DFT results

PET-OMAD-S (machine-learned potential) gives ordered SnSe₀.₅Te₁.₅ [P3m1] (remark: doubtful: it includes the strain energy of another functional's geometry) a formation energy of -0.09 eV/atom.
GGA-PBE gives L10-ordered MnGa a formation energy of -0.13 eV/atom.
DFT-LDA predicts that rock-salt CaTe [Fm-3m] has a formation energy of -1.75 eV/atom. Experiment gives CaTe (Fm-3m) a formation enthalpy of -63 kcal/mol.
GGA-PBEsol gives ordered Sn₀.₅Ge₀.₅Se [R3̄m] (remark: doubtful: it includes the strain energy of another functional's geometry) a formation energy of -0.32 eV/atom.
GGA-PBEsol predicts that zinc silicon nitride [P3m1] has a formation energy of -0.62 eV/atom.
DFT-LDA gives GeGa₂Sb₂Te₇ [P3m1] (remark: doubtful: it includes the strain energy of another functional's geometry) a formation energy of -0.13 eV/atom.
GGA-PBE gives BaSrHfSnO₆ [P4₂/m] a formation energy of -2.81 eV/atom.
GGA-PBE predicts that TlGaF₄ [I4̄m2] has a formation energy of -2.30 eV/atom.
PET-MAD-S 1.6 (machine-learned potential) gives Cu₂HN [R3m] a formation energy of 0.55 eV/atom.
DFT-LDA gives Ge₂SbGaTe₅ [P3m1] (remark: doubtful: it includes the strain energy of another functional's geometry) a formation energy of -0.10 eV/atom.
r²SCAN gives CdHf₅ [P6̄2m] a formation energy of 0.04 eV/atom.
GGA-PBEsol predicts that Ag₆S₂HCl [C2] has a formation energy of -0.05 eV/atom.
SCAN predicts that AlB2-type vanadium diboride [P6/mmm] has a formation energy of -0.73 eV/atom. As measured, VB2 (P6/mmm) has a formation enthalpy of -203.9 kJ/mol, or -0.7044 eV/atom (hexagonal).
r2SCAN+D4 gives Tl₄Ga₄SSe₇ [P3m1] (remark: doubtful: it includes the strain energy of another functional's geometry) a formation energy of -0.43 eV/atom.
PBE+D3(BJ) gives NbTiReWS₈ [Pmm2] a formation energy of -0.96 eV/atom.
PET-OMat-S (machine-learned potential) predicts that AlB₃N₂As₂ [R3m] has a formation energy of -0.22 eV/atom.
PET-OMat-S (machine-learned potential) predicts that LaCdGe [P6̄m2] has a formation energy of -0.53 eV/atom.
PBE+U gives Sr₆Y₂Cr₄O₁₅ [C2] a formation energy of -2.91 eV/atom.
GGA-PBEsol gives HfMoN₂ [Pmmn] a formation energy of -1.21 eV/atom.
GGA-PBE predicts that CdZnW₂O₈ [P2] has a formation energy of -1.89 eV/atom.
GGA-PBEsol predicts that CsCuCl₂ [Cmcm] has a formation energy of -1.23 eV/atom.
GGA-PBEsol predicts that AlIn3O6 [Pm] has a formation energy of -1.81 eV/atom.
GGA-PBEsol gives Hf3Mo3Sn2 [R32] a formation energy of -0.16 eV/atom.
PBE+D3(BJ) gives ordered W₀.₅Mo₀.₅Se₂ [Pm] a formation energy of -0.51 eV/atom.